First-principles data

PBEsol gives InPbSe2 (space group P4/mmm) (on the lattice of InPbS2) a mean nearest-neighbour (NN) spacing of 2.876 Å and an average Se-site bond length (6 nearest neighbors) of 2.879 Å.